First-principles data

unsupported (100) thin film of brookite-phase TiO2 with 6 cation layers, hkl for a 9.2 × 5.4 × 5.1 Å cell, adsorbate-free, in-plane cell optimized, areas quoted as cleaved
functional: r2SCAN+rVV10
remark: not checked against measurements
average net cation charge from Bader analysis in cation layer 1 from the surface, mean of both surfaces: 2.25 e
average net cation charge from Bader analysis in cation layer 2 from the surface, mean of both surfaces: 2.35 e
average net cation charge from Bader analysis in cation layer 3 from the surface, mean of both surfaces: 2.35 e

a free-standing (111) film of 5 cation layers cut from polar orthorhombic (Pca21) HfO2, polar axis c, at -3% biaxial strain, bare, faces named by its polarization as cut
functional: r2SCAN+rVV10
remark: not checked against measurements; the film left that phase as it relaxed, and what it became depends on the search
mean cation q_Bader (cation layer 1 from the +P face): 2.67 e
mean cation q_Bader (cation layer 2 from the +P face): 2.68 e
mean cation q_Bader (cation layer 3 from the +P face): 2.68 e
mean cation q_Bader (cation layer 4 from the +P face): 2.68 e
mean cation q_Bader (cation layer 5 from the +P face): 2.67 e

unsupported 6-cation-layer ZrO2 (100) slab cleaved from the antipolar Pbca phase, bare surfaces, 2 × 1 lateral supercell, indices for lattice parameters 10.1, 5.3 and 5.1 Å
functional: r2SCAN+rVV10
remark: not checked against measurements
average net cation charge from Bader analysis in cation layer 1 from the surface, mean of both surfaces: 2.60 e
average net cation charge from Bader analysis in cation layer 2 from the surface, mean of both surfaces: 2.67 e
average net cation charge from Bader analysis in cation layer 3 from the surface, mean of both surfaces: 2.68 e

isolated slab with 8 metal-atom layers built from bulk P21/c Hf0.5Zr0.5O2 in the (110) orientation, Hf/Zr alternating plane by plane, εxx = εyy = -1.5%, unpassivated
functional: r2SCAN+rVV10
remark: not checked against measurements
avg. cation Bader charge, cation layer no. 1 from higher-vacuum-level surface: 2.58 e
avg. cation Bader charge, cation layer no. 2 from higher-vacuum-level surface: 2.64 e
avg. cation Bader charge, cation layer no. 3 from higher-vacuum-level surface: 2.66 e
avg. cation Bader charge, cation layer no. 4 from higher-vacuum-level surface: 2.66 e
avg. cation Bader charge, cation layer no. 5 from higher-vacuum-level surface: 2.66 e
avg. cation Bader charge, cation layer no. 6 from higher-vacuum-level surface: 2.66 e